Computed values

Calculations on the recoil ejection of MoF from the surface of initially bare Mo(110), then modified (added F: 7.2 per nm²) (kick along the outward normal to the group MoF as a whole with ligands that it shared with its neighbours, which has 10 Mo-Mo, 1 Mo-F and 2 F-Mo bonds to the surface and whose Mo lies 1.40 Å below the highest atom, 0.84 nm² cell at 0 K, one trajectory after a recoil of 9.206 eV) with r2SCAN molecular dynamics yield a kinetic energy of the MoF along the normal (at 14.59 fs) of 7.62 eV, a kinetic energy of the MoF along the normal (at 30.01 fs) of 5.44 eV, a kinetic energy of the MoF along the normal (at 47.19 fs) of 4.17 eV, a kinetic energy of the MoF along the normal (at 65.82 fs) of 3.17 eV, a kinetic energy of the MoF along the normal (at 90.7 fs) of 2.06 eV and a kinetic energy of the MoF along the normal (at 120.12 fs) of 1.30 eV.